Ir2Ni5V2 [P-1, No. 2]; r2SCAN meta-GGA; colour CIELAB (L*): 86; colour CIELAB (a*): -1; colour CIELAB (b*): -1; colour CIELAB (C*): 1
Ag3CaIn2 [C2/m, No. 12]; r2SCAN meta-GGA; colour CIELAB (L*): 85; colour CIELAB (a*): -1; colour CIELAB (b*): 3; colour CIELAB (C*): 3
BiInZr [P4/nmm, No. 129]; r²SCAN+rVV10; colour CIELAB (L*): 83; colour CIELAB (a*): -1; colour CIELAB (b*): 1; colour CIELAB (C*): 2
Sr2Sn3 [P4/mbm]; r2SCAN meta-GGA; colour CIELAB (L*): 79; colour CIELAB (a*): -2; colour CIELAB (b*): 12; colour CIELAB (C*): 12